DFT results

crystal  case  functional  remark  harmonic frequency [cm-1]
amorphous SiO2 with 4.1 OH per nm²  band of the Si-Cl stretch of Cl bonded to Si (one mode per cell) at the reacting site after the step O-H* + SiMe3Cl → O-SiMe2Cl* + CH4, 1.5 nm² cell  DFT (PBEsol)  such values missed their lab check in r2SCAN+rVV10; one small patch, and a learned potential made the glass; the product may have lower forms; less sure, as it couples to atoms that were held  451